Calculated properties

[r2SCAN] RhNi₆O₈ (space group Fm-3m): computed bandgap energy = 0.0 eV
[r2SCAN] CaGeO3 (space group I41/a), (101) surface (remark: may be polar): surface energy = 1.4 J/m²
[r²SCAN+D4] HfCu₂I₆ (space group P2₁/c): atomic volume = 36 Å³/atom
[r2SCAN] Al₈Co₄Sc₃ (space group Fm-3m): atomic volume = 15 Å³/atom
[r²SCAN+U] MnCoO₂ (space group Pna2₁): atomic volume = 13 Å³/atom
[r²SCAN+rVV10] Sr2HgBi (space group P4/mmm): shear modulus G = 24 GPa, Young's modulus (Y) = 59 GPa
[r²SCAN+rVV10] ordered Sn₀.₅Ge₀.₅S₂ (space group Pban): theoretical density = 3.67 g/cm³, decomposition energy (negative if stable) = 63 meV/atom, cohesive energy (E_coh) = 3.70 eV per atom
[r²SCAN+rVV10] pyrite-type magnesium ditelluride (space group Pa-3): E_form = -0.7 eV per atom
[r2SCAN] zirconium molybdate(112) (space group P4/nnc): surface energy = 0.4 J/m²
[r²SCAN+U] ZnNi₁₂O₁₄H₈F₆ (space group C2/m): computed Eg (direct) = 3.34 eV
[r2SCAN] NaCaIr2O6 (space group Pmmn) (remark: the magnetic order is undecided): net spin moment = 0.2 μB/atom
[r2SCAN] Ir₁₃Ni₃(001) (space group Amm2): surface energy = 2.4 J/m²